r²SCAN run on orthorhombic I₂SSb₂Se in Pmn2₁ (remark: doubtful: it includes the strain energy of another functional's geometry) finished: energy of mixing from SbSI and SbSeI in the P21/m structure = 2.365 meV/atom